Task: estimate the dielectric-dependent range-separated hybrid r2SCAN result for a pair of substitutional N atoms on adjacent top and bottom Se sites in freestanding monolayer 2H-WSe2.
Answer: charge state with the lowest formation energy at midgap EF 0.00 e, most positive thermodynamically stable charge 0.00 e and most negative stable charge state -2 e

Q: What does HSE06 give for interstitial Mo inside the layer in free-standing monolayer MoS2 (2H) under 2% biaxial compression?
A: The charge state with the lowest formation energy at midgap EF is 0.00 e, the most positive thermodynamically stable charge is 1 e and the most negative stable charge state is -1 e.